## CaSr3Zn2 (space group P4mm)
optB88-vdW results
formation energy from the elements: -0.2 eV/atom

## Cu3 S4 Ti1 (space group P-43m)
r2SCAN+SOC results
formation energy from the elements: -0.8 eV/atom